According to r2SCAN+D3(BJ), SrIrSi in P213 has a formation energy of -0.8 eV per atom.